Crystal; System; Method; Remark; Result
two H trapped at one O vacancy in amorphous In–Ga–O with an In:Ga cation ratio of 3:1; EF at the CBM, chemical potentials referenced to ½O2 and ½H2; hybrid DFT (HSE06); "a learned potential made the glass; not checked against measurements"; "standard deviation of the formation energy over sites, charge state +2 0.50 eV; standard deviation of the formation energy over sites, charge state 0 0.27 eV"
O-site N dopant in low-density a-InGaZnO4 (5.53 g/cc); EF at the CBM, chemical potentials referenced to ½N2 and ½O2; HSE06 (relaxed in HSE06); "a learned potential made the glass; not checked against measurements, and a related check on crystals missed"; "standard deviation of the formation energy over sites, charge state +1 0.48 eV; standard deviation of the formation energy over sites, charge state 0 0.19 eV; standard deviation of the formation energy over sites, charge state -1 0.18 eV"
substitutional F at the O site in a-InGaZnO with In:Ga:Zn = 3:1:2; EF at the CBM, chemical potentials referenced to ½F2 and ½O2; hybrid DFT (HSE06); "a learned potential made the glass; not checked against measurements; some sites trap no further electrons"; standard deviation of the formation energy over sites, charge state +1 0.37 eV
substitutional Cl at the O site in a-InGaZnO with In:Ga:Zn = 4:2:3; EF at the CBM, chemical potentials referenced to ½Cl2 and ½O2; DD-PBE0; "a learned potential made the glass; not checked against measurements"; standard deviation of the formation energy over sites, charge state +1 0.62 eV
two H trapped at one O vacancy in amorphous Ga–Zn–O with an Ga:Zn cation ratio of 1:5; EF at the CBM, chemical potentials referenced to ½O2 and ½H2; DD-PBE0; "a learned potential made the glass; not checked against measurements"; "standard deviation of the formation energy over sites, charge state +2 0.35 eV; standard deviation of the formation energy over sites, charge state 0 0.64 eV"
interstitial O in amorphous In-Zn oxide (In:Zn = 5:1); Fermi level at the conduction band minimum, against ½O2; DFT (r2SCAN); "a learned potential made the glass; not checked against measurements, and a related check on crystals missed"; "standard deviation of the formation energy over sites, charge state 0 0.23 eV; standard deviation of the formation energy over sites, charge state -2 0.30 eV"
oxygen interstitial (O_i) in amorphous In2O3; EF = E_CBM, μ = ½E(O2); HSE06 (relaxed in HSE06); "a learned potential made the glass; not checked against measurements, and a related check on crystals missed"; "standard deviation of the formation energy over sites, charge state 0 0.25 eV; standard deviation of the formation energy over sites, charge state -1 0.34 eV; standard deviation of the formation energy over sites, charge state -2 0.49 eV"
an O vacancy holding two H in amorphous In-Ga-Zn oxide (In:Ga:Zn = 1:4:1); Fermi level at the conduction band minimum, against ½O2 and ½H2; DD-PBE0; "a learned potential made the glass; not checked against measurements"; "standard deviation of the formation energy over sites, charge state +2 0.48 eV; standard deviation of the formation energy over sites, charge state 0 0.35 eV"
oxygen vacancy in amorphous indium–zinc oxide (In:Zn atomic ratio 1:2); EF = E_CBM, μ = ½E(O2); DD-PBE0; "a learned potential made the glass; not checked against measurements"; standard deviation of the formation energy over sites, charge state +2 0.67 eV
one H substituting for O in amorphous In-Ga-Zn oxide (In:Ga:Zn = 3:1:1); EF at the CBM, chemical potentials referenced to ½O2 and ½H2; DFT (r2SCAN); "a learned potential made the glass; not checked against measurements; some of its traps are shallow in r2SCAN, and may ionise in a larger cell"; standard deviation of the formation energy over sites, charge state -1 0.66 eV
N on O's site in amorphous In-Ga oxide (In:Ga = 2:1); Fermi level at the conduction band minimum, against ½N2 and ½O2; HISS; "a learned potential made the glass; not checked against measurements, and a related check on crystals missed; a single hole may be bound too weakly"; standard deviation of the formation energy over sites, charge state 0 0.19 eV
F on O's site in amorphous In-Ga-Zn oxide (In:Ga:Zn = 1:1:2); Fermi level at the conduction band minimum, against ½F2 and ½O2; DFT (r2SCAN); "a learned potential made the glass; not checked against measurements"; standard deviation of the formation energy over sites, charge state +1 0.25 eV
oxygen vacancy in amorphous indium–gallium oxide (In:Ga atomic ratio 1:1); EF = E_CBM, μ = ½E(O2); HISS; "a learned potential made the glass; not checked against measurements; some of its traps are shallow in r2SCAN, and may ionise in a larger cell"; standard deviation of the formation energy over sites, charge state 0 0.52 eV